DFT results

hexagonal LiClF2 (P63/mmc, hexagonal) by DFT-PBEsol -> E_form -1.67 eV/atom
monoclinic K2NiF2Br2 (C2/m, monoclinic) by DFT-PBEsol -> lowest q = 0 optical phonon frequency ν_opt (minus sign if imaginary) 68.31 cm-1
Ag2HSeI (P21/m) by DFT-PBEsol -> bulk modulus B_0 19 GPa
tetragonal Cs2AgF5 (P4/mmm, tetragonal) by PET-MAD-S 1.6 (machine-learned potential) -> cell volume per atom 22.1 A^3/atom
tetragonal Zr2FeRh (P4/mmm, tetragonal) by DFT-r2SCAN -> cell volume per atom 17.0 A^3/atom
monoclinic Ba4O3F2 (C2/m, monoclinic) by PET-OMAD-S (machine-learned potential) -> lowest q = 0 optical phonon frequency ν_opt (minus sign if imaginary) 48.04 cm-1, average κ_L at room temperature 1.298 W/(m K), orientation-averaged phonon thermal conductivity at room temperature for isotopically pure material 1.299 W/(m K)
Heusler-type Mn3Si, uniaxial strain ε = -2.4% along [001] by DFT-PBEsol (remark: doubtful; without LO-TO splitting) -> ω_max(Γ) 372 cm-1
hexagonal InYO2 (P63/mmc, hexagonal) by DFT-r2SCAN -> density 5.876 g/cm^3, mean nearest-neighbour distance 2.219 Å, cell parameter a 3.445 Å, length of lattice vector c 12.97 Å, Y-site bond length averaged over the 2 nearest neighbours 2.212 Å
rhombohedral InGa5AlSb7 (R3m, rhombohedral) by DFT-r2SCAN (remark: without LO-TO splitting) -> ω_max(Γ) 322 cm-1
hexagonal Mo2P3 (P-6m2, hexagonal) by PET-MAD-S 1.6 (machine-learned potential) -> E_form -0.60 eV/atom
B3P2N (Cmcm) by DFT-r2SCAN (remark: doubtful: it includes the strain energy of another functional's geometry) -> ΔH_mix relative to BN (P63/mmc) and BP (P63/mmc) 159.6 meV per atom
orthorhombic Nb2MnVPt4 (Cmmm, orthorhombic) by HISS -> density of states within about 0.2 eV of the Fermi energy 0.341 states/eV per atom, spin polarisation in the vicinity of the Fermi level -8.68 %, maximum local spin moment 4.294 μB